Si-terminated C49-TiSi2(021) (axes a < c < b) under thermal ALD of TiSi2 with Ti(CH3CH(CH3)O)4 and SiH2Cl2 pulses in that sequence, doses: 10 Pa for 2 s then 100 Pa for 10 s, with 5 s purges
functional: a mean-field microkinetic model on rev-vdW-DF2 (worse than guessing on published processes)
remark: this model missed its lab check; growth from the precursor alone may be false; the model has no sink for the precursor's carbon, so any that stays limits growth; some by-products' volatility is assumed; no growth of TiSi2, with solid C favoured; that may be false, as this functional puts deposition too far uphill; not yet steady
net growth per cycle (GPC) of Si at 300 °C: 0.00 atoms/nm²
net growth per cycle (GPC) of Ti at 300 °C: 0.00 atoms/nm²

thermal ALD of Ti5Si3 on Si/Ti-terminated Ti5Si3(0001) from TiCpCl3, then Si2H6, doses: 10 Pa for 2 s then 100 Pa for 10 s, with 5 s purges
functional: a mean-field microkinetic model on RPBE//rev-vdW-DF2 (worse than guessing on published processes)
remark: this model missed its lab check; the model has no sink for the precursor's carbon, so any that stays limits growth; no growth of Ti5Si3; that may be false, as this functional puts deposition too far uphill
net growth per cycle (GPC) of Si at 100 °C: 0.00 atoms/nm²
net growth per cycle (GPC) of Ti at 100 °C: 0.00 atoms/nm²
net growth per cycle (GPC) of Si at 200 °C: 0.00 atoms/nm²
net growth per cycle (GPC) of Ti at 200 °C: 0.00 atoms/nm²
net growth per cycle (GPC) of Si at 300 °C: 0.00 atoms/nm²
net growth per cycle (GPC) of Ti at 300 °C: 0.00 atoms/nm²